DFT results

monoclinic K2AgF4, (10-2) face, outermost layer K, subsurface F and F, from the bulk band edges by r2SCAN meta-GGA → conduction band minimum below the vacuum level 4.1 eV
Hf3N4 (space group C2/m), Nb on Hf's site, site 4i at 0.23 0 0.73 by HSE06 hybrid DFT (remark: further charges may be stable) → charge-state transition level (0/+1) referenced to the VBM 1.89 eV, charge-state transition level (0/+1) under the CBM 0.00 eV
yttrium aluminum chloride YAl3Cl12 (space group P3112, no. 151), (10-10) face, outermost layer 2 Cl, subsurface 2 Al, 4 Cl, 2 Cl, Y (out of YCl2) and 4 Cl, from the bulk band edges by HSE06 hybrid DFT → ionization energy 9.5 eV
yttrium iridium boride Y2Ir5B4 (space group Fmmm, no. 69), (010) face, outermost layer Y2Ir, subsurface 2 B and, on the other side, outermost layer 2 B, subsurface 4 Ir by r2SCAN meta-GGA → γ_avg 2.03 J/m^2, tensile surface stress averaged over both faces and all in-plane directions 1.5 N/m
SnSO4 (space group Pnma, no. 62) by r2SCAN+rVV10 → energy per unit area required to peel a layer from the bulk 44.9 meV/Å², E_exf per atom 142 meV/atom, exfoliation energy without layer relaxation 59.3 meV/Å²
MnSnTe4 (space group P2/m) by r2SCAN+rVV10 → energy per unit area required to peel a layer from the bulk 20.4 meV/Å², E_exf per atom 96 meV/atom, exfoliation energy E_exf referenced to a more stable stacking sequence 22.4 meV/Å², monolayer DOS at EF 0.35 per eV per atom, work function W of the 2D sheet 5.13 eV
thallium cadmium bromide TlCdBr3 (space group Pnma, no. 62), (101) face, outermost layer Br, subsurface Tl by r2SCAN+rVV10 → computed surface bandgap Eg 3.12 eV
SrV(AsO4)2 (space group C2/m), (101) surface, ending in O over O and 2 O by r2SCAN+U → sphere-integrated magnetisation of the outermost vanadium atoms 0.78 Bohr magnetons
half-Heusler YAuSn (space group F-43m, no. 216), (311) face, outermost layer a half layer of Au, subsurface Y, from the bulk band edges by r2SCAN meta-GGA → conduction band minimum below the vacuum level 2.9 eV
La2NI2Cl (space group C2/m, no. 12) by r2SCAN+rVV10 → shortest La–N bond length 2.37 Å, shortest La–Cl bond length 2.91 Å, shortest La–I bond length 3.24 Å
ordered Cd0.5Zn0.5S (space group I-42d, no. 122), (110) face, outermost layer S, subsurface CdZn by r2SCAN meta-GGA → direction-averaged surface stress (tensile positive) 0.2 N/m
platinum gallium boride Pt9Ga3B4 (space group P-62c, no. 190), neutral vacant B site (Va_B), Wyckoff position 2c at (1/3, 2/3, 0.25), B-rich limit by r2SCAN meta-GGA → formation energy 0.4 eV
zinc aluminum telluride ZnAl2Te4 (space group I-4, no. 82), vacant Te site (Va_Te) by r2SCAN+rVV10 with HSE06 band edges (remark: further charges may be stable) → charge-state transition level (0/+2) referenced to the VBM 0.56 eV, charge-state transition level (0/+2) under the CBM 1.88 eV, charge-state transition level (−2/0) referenced to the VBM 1.67 eV, charge-state transition level (−2/0) under the CBM 0.78 eV
barium vanadium oxide Ba2VO4 (space group P21/c, no. 14), (010) face, outermost layer a half layer of Ba2O2, subsurface Ba by r2SCAN+U (remark: The ionisation energy lies outside the usual range, so it may be wrong) → sphere-integrated magnetisation of the outermost vanadium atoms 0.68 Bohr magnetons
praseodymium indium oxide Pr3InO (space group Pm-3m, no. 221), (111) face, outermost layer a half layer of O, subsurface Pr3In by r2SCAN meta-GGA → vertical relaxation of surface oxygen (negative towards the centre of the slab) -0.38 Å
SrAl2Sb2O7 (space group R32, no. 155) by r2SCAN with HSE06 band edges → n-type doping limit (E_CBM − EF) 0.65 eV